Calculated properties

Within DFT-HSE06, LaTiSbO₆ (space group P312) is found to have a calculated direct band gap of 4.83 eV.
silver bismuth telluride (space group P3₂21) was studied in HSEsol, where its magnetization M equals 0.00 μB per atom.